1. Pt2Mo-type VNi2 in Immm, neutral V vacancy, 27-atom cell, Ni-rich: GGA-PBEsol energy of formation 2.09 eV
2. ZrTi2SnTe8 in P2/m, neutral Ti-on-Te antisite (next to 2 Ti and 1 Zr), 24-atom cell, from the pure elements: PET-OMAD-S (machine-learned potential) (remark: doubtful: it includes the strain energy of another functional's geometry) energy of formation 1.83 eV
3. monoclinic GaInP2 in Pm, no. 6, neutral Ga vacancy (site 3 of 3), 24-atom cell, chemical potentials of the pure elements: optB88-vdW (remark: doubtful: it includes the strain energy of another functional's geometry) energy of formation 3.32 eV
4. Ga2CO in P3m1, neutral C vacancy, 36-atom cell, from the pure elements: PET-OMat-S (machine-learned potential) energy of formation -0.59 eV
5. tetragonal MnSrO3 in I4/mcm, no. 140, neutral O vacancy (site 1 of 2), 40-atom cell, chemical potentials of the pure elements: GGA-PBEsol energy of formation 2.58 eV
6. rock-salt NaCl in Fm-3m, neutral Cu interstitial, 32-atom cell, Na-rich: MS2 (remark: doubtful: it includes the strain energy of another functional's geometry) energy of formation 4.45 eV
7. trigonal Cd4SSeTe2 in P3m1, no. 156, neutral Cd vacancy (next to 4 Te), 32-atom cell, chemical potentials of the pure elements: GGA-PBE energy of formation 2.12 eV
8. orthorhombic SnSi2Ge3 in Imm2, no. 44, neutral Ge vacancy (next to 2 Ge and 2 Sn), 30-atom cell, chemical potentials of the pure elements: GGA-PBE energy of formation 1.48 eV
9. Ga2SeS, neutral Se vacancy in a sheet, 36-atom cell, chemical potentials of the pure elements: PET-OMat-S (machine-learned potential) energy of formation 2.34 eV
10. trigonal Al2Ga3InN6 in P3m1, no. 156, neutral O interstitial, 36-atom cell, chemical potentials of the pure elements: SevenNet-0 (machine-learned potential) energy of formation 0.61 eV
11. monoclinic AlGa5N6 in Cm, no. 8, neutral Ga vacancy (site 4 of 5), 36-atom cell, chemical potentials of the pure elements: PBE+D4 (remark: doubtful: it includes the strain energy of another functional's geometry) energy of formation 7.37 eV
12. chalcopyrite MgSiP2, neutral Si vacancy, 32-atom cell, chemical potentials of the pure elements: r²SCAN (remark: doubtful: it includes the strain energy of another functional's geometry) energy of formation 4.56 eV